DFT results

According to PET-OMat-S+D3(BJ) (machine-learned potential), Cd2ZnCl6 (space group C2/m) has a lowest optical phonon at the zone centre (negative if imaginary) of 36.36 cm⁻¹. At the DFT (PBE) level, ordered Sn<sub>0.5</sub>Si<sub>0.5</sub>O<sub>2</sub> (space group I-4) shows a lowest optical phonon at the zone centre (negative if imaginary) of 116.5 cm⁻¹.